DFT results

Si(111), with one H on each top Si atom, etch step (*Si)3Si• + SF4(g) → (*Si)3SiF + SF3(g) (the dangling bond taking F from SF4), 1.15 nm² cell | r2SCAN+rVV10 (remark: a structure isn't fully relaxed) | change in zero-point energy from isolated reactants to isolated products: -0.04 eV
otherwise clean Si(001)-2×1, with one As atom just under the site, reaction H* + H* → H2(g) (recombinative desorption) at neighbouring atoms of two dimers in one row (Si-H and Si-H), 2.36 nm² cell | r2SCAN+rVV10 (remark: a bare dimer is flat rather than buckled in some state) | zero-point energy correction to the reaction energy to the separated products: -0.16 eV
Si<sub>0.5</sub>Ge<sub>0.5</sub>(100)-2×1 with one H saturating the dangling bond of each dimer atom, etch step (*Si)SiF3 + HF(g) → *SiH + SiF4(g) (HF breaking the last Si-Si back bond; once the site has reacted with 2 HF), reactant geometry at the Si center: r(Si-F) = 1.58, 1.59, 1.59 Å, r(Si-Si) = 2.33 Å, the 2.33 Å bond dissociates, in-plane cell area 1.22 nm² | r2SCAN+rVV10 (remark: may include the relief of strain in an etched pit; one random arrangement of the alloy) | change in zero-point energy from isolated reactants to isolated products: 0.02 eV
amorphous Si<sub>3</sub>N<sub>4</sub> with NH<sub>2</sub> and NH surface densities of 4.3 and 4.3 nm⁻², etch step (*N)3Si(NH2) + HF(g) + H2O(g) → (*N)3SiF + H2O(g) + NH3(g) (HF replacing NH2, with H2O as the proton's relay), initial coordination shell of the reacting Si: 4 N at 1.73, 1.73, 1.79 and 1.79 Å, scissile bond 1.73 Å, supercell area 1.16 nm² | r2SCAN+rVV10 (remark: its edge-sharing tetrahedra may be unusually reactive; one patch of a glass that a learned potential made; one site of one small amorphous model; the surface is metastable, as it has a lower form) | change in zero-point energy from isolated reactants to isolated products: 0.04 eV